DFT results

YAs₂O₄Cl in P42₁2, no. 90 by r2SCAN+SOC -> valence spin splitting 16 meV, conduction spin splitting 9 meV, conduction spin splitting coefficient α 0.14 eV Å
Mg₂BiH in Pnma, no. 62 by r2SCAN+SOC -> valence spin splitting 0.00 meV, valence spin splitting coefficient α 0.00 eV Å, conduction spin splitting 0.00 meV, conduction spin splitting coefficient α 0.00 eV Å
C15H19N in P-1 by r2SCAN+SOC -> valence spin splitting 0.00 meV, valence spin splitting coefficient α 0.00 eV Å, conduction spin splitting 0.00 meV, conduction spin splitting coefficient α 0.00 eV Å
La5AgSe8 in I-4 by r2SCAN+SOC -> valence spin splitting 5 meV, valence spin splitting coefficient α 0.06 eV Å, conduction spin splitting 0.00 meV
SrAcScO₄ in I4mm, no. 107 by r2SCAN+SOC -> valence spin splitting 110 meV, conduction spin splitting 0.00 meV
BaWN3 in P2 by r2SCAN+SOC -> valence spin splitting 6 meV, valence spin splitting coefficient α 0.16 eV Å, conduction spin splitting 13 meV, conduction spin splitting coefficient α 0.29 eV Å
LiY₄AgO₈ in Cmmm, no. 65 by r2SCAN+SOC -> valence spin splitting 0.00 meV, valence spin splitting coefficient α 0.00 eV Å, conduction spin splitting 0.00 meV, conduction spin splitting coefficient α 0.00 eV Å
Bi₂Au₅F₂₁ in P1̄, no. 2 by r2SCAN+SOC -> valence spin splitting 0.00 meV, valence spin splitting coefficient α 0.00 eV Å, conduction spin splitting 0.00 meV, conduction spin splitting coefficient α 0.00 eV Å
HgCdTe2 in Cm by r2SCAN+SOC -> valence spin splitting 0.00 meV, conduction spin splitting 0.00 meV, conduction spin splitting coefficient α 0.56 eV Å
Cs₂YF₅ in P4/mmm, no. 123 by r2SCAN+SOC -> valence spin splitting 0.00 meV, valence spin splitting coefficient α 0.00 eV Å, conduction spin splitting 0.00 meV, conduction spin splitting coefficient α 0.00 eV Å
Ga4SnSe7 in Pc by r2SCAN+SOC -> valence spin splitting 14 meV, valence spin splitting coefficient α 0.07 eV Å, conduction spin splitting 0.00 meV, conduction spin splitting coefficient α 0.13 eV Å
Li₅PS₄Cl₂ in Amm2, no. 38 by r2SCAN+SOC -> valence spin splitting 0.00 meV, conduction spin splitting 0.00 meV
Y2SCl4 in C2/c by r2SCAN+SOC -> valence spin splitting 0.00 meV, valence spin splitting coefficient α 0.00 eV Å, conduction spin splitting 0.00 meV, conduction spin splitting coefficient α 0.00 eV Å
hafnium oxide sulfate in C2/c, no. 15 by r2SCAN+SOC -> valence spin splitting 0.00 meV, valence spin splitting coefficient α 0.00 eV Å, conduction spin splitting 0.00 meV, conduction spin splitting coefficient α 0.00 eV Å
Sb6O7(SO4)2 in Ccc2 by r2SCAN+SOC -> valence spin splitting 0.00 meV, conduction spin splitting 0.00 meV, conduction spin splitting coefficient α 0.05 eV Å
Ba₂PaO₃N in Immm, no. 71 by r2SCAN+SOC -> valence spin splitting 0.00 meV, valence spin splitting coefficient α 0.00 eV Å, conduction spin splitting 0.00 meV, conduction spin splitting coefficient α 0.00 eV Å